r²SCAN+rVV10 gives a C atom (bonded to H, 2 C and Zr; one of 5 alike) of intact adsorbed ZrCp(NMe2)3 on clean C54-TiSi$_{2}$(001) (coverage 0.64 per nm²) (remark: the thin slab distorts; the surface is metastable, as it has a lower form; at best metastable, as a reacted form is lower) a r(C-H) of 1.08 angstrom, a smallest bond length d(C–C) of 1.40 angstrom, a maximum bond distance r$_{max}$(C–C) of 1.42 angstrom, a r(C-Zr) of 2.64 angstrom and a Δz above the uppermost heavy atom of the adsorbate-free surface of 5.1 angstrom.

r²SCAN+rVV10 gives a C atom (in C11H24N3Zr; bonded to H and 2 C; one of 4 alike) of reacted ZrCp(NMe2)3 (turned into C11H24N3Zr (with H from the slab, on Hf and O)) on hydroxylated monoclinic HfO2(001), with 7.6 bridging OH per nm² (coverage 0.95 per nm²) (remark: other products may be lower) a r(C-H) of 1.08 angstrom, a smallest bond length d(C–C) of 1.38 angstrom, a maximum bond distance r$_{max}$(C–C) of 1.45 angstrom and a Δz above the uppermost heavy atom of the adsorbate-free surface of 1.7 angstrom.

r²SCAN+rVV10 gives a C atom (bonded to H and 2 C, and to Ga of the surface) of intact adsorbed Pt(MeCp)Me3 on pristine GaN(10-10) (coverage 1.01 per nm²) (remark: partly dissociated, with a bond stretched by over 18%; at best metastable, as a reacted form is lower) a r(C-H) of 1.09 angstrom, a smallest bond length d(C–C) of 1.43 angstrom, a maximum bond distance r$_{max}$(C–C) of 1.48 angstrom, a d(C–Ga_surf) of 2.08 angstrom and a Δz above the uppermost heavy atom of the adsorbate-free surface of 1.9 angstrom.

r²SCAN+rVV10 gives a C atom (bonded to 2 H, C and S) of intact adsorbed EtSH on bare (111)-oriented platinum surface (coverage 0.94 per nm²) a r(C-H) of 1.09 angstrom, a d_C-C of 1.51 angstrom, a r(C-S) of 1.84 angstrom and a Δz above the uppermost heavy atom of the adsorbate-free surface of 3.2 angstrom.